First-principles data

* HoTl (space group Pm$\bar{3}$m, cubic): DFT (PBEsol) thermal pressure coefficient at room temperature (PBEsol) 3.14 MPa/K, PBEsol magnitude of the thermal pressure coefficient αK_T at room temperature 3.14 MPa/K
* AlB2-type ScB$_2$: DFT (PBEsol) thermal pressure coefficient at room temperature (PBEsol) 3.41 MPa/K, magnitude of the PBEsol mean coefficient of linear thermal expansion α$_L$ at room temperature 5.9 ppm/K